DFT-PBEsol gives the band of the O-H stretch of weakly hydrogen-bonded OH bonded to Si (the lower in wavenumber of 2 such; 2 modes per cell) at the reacting site before the step Ru(chd)(CO)3 → Ru(chd)(CO)2* + CO (chd = 1,3-cyclohexadiene) on alpha-cristobalite SiO2 (101) surface carrying 4.9 × 10¹⁴ single silanols/cm² (in-plane cell area of 1.6 nm²) (remark: such values missed their lab check in r2SCAN+rVV10) a mean harmonic wavenumber weighted by IR intensity of 3492 1/cm.